When tetragonal HfPdNi2Ge2 (P4mm) ((001) biaxial strain, ε = +1%) is calculated with r2SCAN, the strain normal to the (001) plane is -1.190 %. We ran HSE06 on tetragonal Rb2VF4 (I4/mmm) ((001) biaxial strain, ε = +0.5%) and found that its strain normal to the (001) plane is -0.285 %. We ran r2SCAN on tetragonal Sc2Te (I4/mmm) ((001) biaxial strain, ε = +1.5%) and found that its strain normal to the (001) plane is -1.158 %. When tetragonal WGe2 (I4/mmm) ((001) biaxial strain, ε = +1%) is calculated with r2SCAN, the strain normal to the (001) plane is -0.429 %.